Computed values

SevenNet-l3i5 (machine-learned potential) gives BaCaZr2O6 in Amm2 (remark: without LO-TO splitting) a highest phonon wavenumber at q = 0 (without LO–TO splitting) of 738 cm-1. r2SCAN+rVV10 gives WSn2Se6 in No. 187 an electronic density of states near the Fermi level (within about 0.2 eV) of 0.179 states/eV per atom. PET-OMat-S (machine-learned potential) predicts that Ru8Cu in I4/mmm has a C44 of 200.4 GPa, a Voigt-Reuss-Hill Poisson ratio ν_VRH of 0.264, an isotropic aggregate VP of 6.256 km/s, a S-wave velocity of the polycrystalline material of 3.545 km/s and a θD from the mean sound velocity of 490.7 K. PET-MAD-S 1.6 (machine-learned potential) predicts that HfAgF6 in No. 225 has a mean atomic volume of 18.5 A^3/atom. MACE-MPA-0 (machine-learned potential) predicts that Co3Si in No. 194 (+3% uniaxial strain along [1-100]) has a strain energy of 5.659 meV atom⁻¹ and a uniaxial stress σ (positive in tension) of 5.699 GPa. MACE-MPA-0 (machine-learned potential) predicts that Zr2OsSi2 in No. 12 has a lowest optical phonon frequency at Γ (imaginary shown as negative) of 99.01 cm-1. HSE06 gives Ba2PdS in No. 123 a crystal density of 5.111 g/cm^3 and a mean nearest-neighbor separation of 3.221 Å. GW (G0W0@r2SCAN) gives tetragonal BaWO4 (-3.6% uniaxial strain along [001], other dimensions held) a computed minimum direct band gap of 7.185 eV. HSE06 gives Ba8Cu3Au3Zn2 in P1 (remark: doubtful: it includes the strain energy of another functional's geometry) a heat of formation of -0.31 eV per atom. PBEsol gives Rb2InH5 in P4/mmm (on the lattice of K2InH5) a C33 of 73.15 GPa, a C44 of 19.68 GPa, a Voigt-Reuss-Hill Poisson ratio ν_VRH of 0.245, an isotropic aggregate VP of 3.585 km/s, a S-wave velocity of the polycrystalline material of 2.082 km/s and a θD from the mean sound velocity of 266.5 K. LDA gives NbRuCoAl in No. 47 a magnetization M of 0.09 μ_B/atom. ωB97X gives Cs5AuO2Te in P4/mmm (-1.5% uniaxial strain along [001]) a computed band-gap energy of 6.21 eV.